Simulation summary

the gas-phase dissociative electron attachment e⁻ + SiMe3(SH) → SiMe3⁻ + SH was studied in ωB97M-V//ωB97X-D3(BJ) (remark: not checked against measurements), where its Eth (thermochemical, 0 K) equals 3.20 eV.
An In atom (bonded to 5 O at 2.05 to 2.15 Å) in amorphous oxide with a metal composition of In:Ga:Zn = 1:2:1 (defect-free, quenched sample 1) was studied in HSE06 on r²SCAN geometries (remark: such values missed their lab check, which had only other elements; a learned potential made the glass), where its ¹¹⁵In quadrupolar coupling constant C_Q equals 78 MHz.
the intermediate in the aqueous cleavage of the Si-C bond of SiF3-CH2CH2SiH3 (a cluster model of SiC or SiCO) by water (3 further explicit waters, in pure water, associative path; at this point: adduct) was studied in ωB97M-V/SMD//B3LYP-D4, where its Si(central)–C(leaving) Wiberg index equals 0.74, its charge of the central Si in Knizia's intrinsic atomic orbital scheme equals 1.92 e, its IAO atomic charge on the departing C atom equals -0.73 e and its Si-O Wiberg bond order (new bond) equals 0.65.
The reaction AsH3(g) → AsH2* + H* (dissociative adsorption) at the two atoms of one dimer (bare Si and bare Si) on clean Si(001)-2×1, with one P atom just under the site (2.36 nm² cell) was studied in r²SCAN+rVV10 (remark: not checked against measurements), where its reaction energy relative to the separated reactants equals -2.60 eV.
Within transition-state theory on optB88-vdW//r²SCAN+rVV10, H2O adsorbed on a full inhibitor layer of trimethoxy(propyl)silane (bound by Si(nPr)(OMe)3 + H* → SiC5H13O2* + CH4O; 2.0 per nm²) on non-crystalline TiO₂ with 4.1 surface OH groups per square nanometer (1.46 nm² cell) (remark: r2SCAN+rVV10 missed its lab check on layers' densities and losses; one patch of a glass that a learned potential made; the reference surface relaxed to a lower form) is found to have an Arrhenius activation energy for molecular desorption (250 °C) of 0.72 eV, a log10[k_des,mol (s⁻¹)] at 150 °C of 7.5, a log10[k_des,mol (s⁻¹)] at 250 °C of 9.2, a log10[k_des,mol (s⁻¹)] at 350 °C of 10.3 and a log10[k_des,mol (s⁻¹)] at 450 °C of 11.1.
the gas-phase dissociation AlCl(NHMe)⁺ → Al(NHMe) + Cl⁺ was studied in ωB97M-V//ωB97X-D3(BJ) (remark: not checked against measurements), where its ΔE_diss(0 K) equals 9.13 eV.
Within DFT-r2SCAN, an In atom (bonded to 5 O at 2.08 to 2.18 Å) in amorphous InGaZnO₄ cooled from the melt at 270 K/ps (defect-free, quenched sample 5) (remark: such values missed their lab check, which had only other elements; a learned potential made the glass) is found to have a ¹¹⁵In quadrupolar coupling constant C_Q of 222 MHz and an EFG tensor asymmetry of 0.68.
Within RPBE//rev-vdW-DF2, the reaction HI* + O* → OH* + I* on Al-terminated Al₃Ta(110) (remark: not checked against measurements) is found to have a reaction energy for separately adsorbed reactants and products of -1.48 eV.
the gas-phase reaction V(NtBu)(OtBu)3 → V(NtBu)(OH)(OtBu)2 + Me2C=CH2 was studied in r²SCAN-D4//PBE0-D3(BJ) (remark: not checked against measurements), where its one-step enthalpic barrier at 298 K equals 199.4 kJ/mol.
the bond-breaking step that turns adsorbed CH₃ into adsorbed CH₂ plus hydrogen adatom on Al/Co-terminated CoAl(110) was studied in harmonic transition-state theory on rev-vdW-DF2 (remark: this method missed its lab check on barriers), where its log10 of the forward rate constant in s⁻¹ at 200 °C equals 9.9, its log10 of the forward rate constant in s⁻¹ at 300 °C equals 10.5, its log10 of the forward rate constant in s⁻¹ at 400 °C equals 10.9 and its log10 of the backward rate constant in site⁻¹ s⁻¹ at 300 °C and unit coverages equals 7.8.
h-BN-like GaN with 25% In substitution on the cation sublattice, layers constrained to be planar (stress-free, one quasi-random Ga36In12N48 cell) was studied in HSE06 on r²SCAN+rVV10 geometries (remark: not checked against measurements), where its energy relative to the wurtzite phase equals 445.7 meV per formula unit.
Within RPBE+D4, the coincidence interface of Al3Sc(111) with two sheets of graphene (matched at 3:16 surface cells, rotated by 30°, graphene strained by 1.8% and 1.8%) (remark: not checked against measurements; an idealized interface) is found to have a work of cleaving inside the Al₃Sc, leaving its interfacial layer attached of 2.75 J/m^2.
the gas-phase dissociation CH2FCHF⁻ (in loosely held pieces) → CHF=CHF + H⁻ (parent molecule: 1,2-difluoroethyl radical) was studied in ωB97M-V//ωB97X-D3(BJ) (remark: not checked against measurements), where its ΔE_diss(0 K) equals 2.95 eV.
The (210) surface of PtAl2 (Fm-3m) (outer planes as cut: Pt/Al2/Pt/Al2 at depths of 0.0/0.7/1.3/2.0 Å) was studied in RPBE//rev-vdW-DF2 (remark: not checked against measurements), where its workfunction equals 4.20 eV.
tetragonal (P42/nmc) HfO2 with Y on 6.25% of the cation sites and F on 3.12% of the anion sites (stress-free, one quasi-random Hf30Y2O62F2 cell) was studied in r²SCAN+rVV10 (remark: the tetragonal cell is distorted, and is tetragonal only on average), where its average effective coordination number of Y equals 7.5, its mean bond length around Y equals 2.304 Å, its average effective coordination number of Hf equals 6.6, its mean bond length around Hf equals 2.130 Å, its average effective coordination number of O equals 3.3 and its mean bond length around O equals 2.138 Å.
Within ωB97X-D3(BJ), gaseous TiOBr (name: bromooxotitanium) is found to have a harmonic frequency 1 of 3 (lowest to highest) of 93 cm-1, a harmonic frequency 2 of 3 (lowest to highest) of 311 cm-1 and a harmonic frequency 3 of 3 (lowest to highest) of 1081 cm-1.
SiH₄* → SiH₃* + H* on Mo(110) already carrying 2.9 × 10¹⁴ (CH₃)₃CN/cm² (1.75 nm² cell) was studied in rev-vdW-DF2, where its Si-H separation at the saddle point for the dissociating bond equals 1.98 Å, its imaginary frequency of the transition state (magnitude, rigid slab) equals 357 cm-1, its q_Bader(ads) at the TS equals -0.78 e and its zero-point energy correction to the forward activation energy equals -0.05 eV.
Si(O)H(OH) → Si(O)H + OH (gas phase) was studied in CCSD(T)//ωB97X-D3(BJ) (remark: not checked against measurements), where its bond dissociation energy (BDE) at 0 K equals 5.43 eV.
A Ga atom (bonded to 4 O at 1.81 to 1.91 Å) (the lower in coupling of 2 such) in amorphous indium-gallium oxide (3:1 In:Ga) (defect-free, quenched sample 2) was studied in LAK on r²SCAN geometries (remark: such values missed their lab check; a learned potential made the glass), where its C_Q(⁷¹Ga) equals 13.8 MHz.
the gas-phase ion-pair formation e⁻ + SnCl2I2 → SnClI2⁺ + Cl⁻ + e⁻ was studied in B2GP-PLYP-D3(BJ)//ωB97X-D3(BJ) (remark: not checked against measurements), where its Eth (thermochemical, 0 K) equals 7.79 eV.
aqueous [TeO(C2H4NO2)(OH)4]⁻ (octahedral, singlet, ligand bound by 1 amine N; ligand, in any protonation state: glycinate) was studied in ωB97M-V/SMD//B3LYP-D4 with no outer waters, where its IAO partial charge of Te equals 2.74 e, its intrinsic atomic orbital charge on the glycinate ligand equals -0.55 e, its ⟨q_IAO⟩ of the OH ligands equals -0.51 e, its IAO charge on the oxo ligand equals -1.14 e and its intrinsic atomic orbital (IAO) charge of the most positive hydrogen equals 0.409 e.
the third intermediate in the aqueous cleavage of the Si-Si bond of Si(SiH3)F2-SiH3 (a cluster model of silicon) by HF2⁻ with NH4⁺ (3 further explicit waters, etchant at 1 mol/L, its parts already together, associative path; at this point: with the bond broken and a new group on the center) was studied in B3LYP-D4/C-PCM, where its Si–Si distance to the leaving group equals 5.161 Å.
Within HSE06-D3//r²SCAN+rVV10, Mo(NMe2)4 adsorbed on β-Si3N4(0001) with 6.0 F and 6.0 NH per nm² (coverage 0.67 per nm², intact) (remark: not checked against measurements) is found to have an adsorption energy, defined as E(adsorbate/surface) − E(surface) − E(free adsorbate) of -0.66 eV.
Within RPBE//rev-vdW-DF2, molybdenum trifluoride (R3̄c) (remark: not checked against measurements; has imaginary modes; open d shells are described poorly without a U) is found to have a formation enthalpy of -2.15 eV/atom.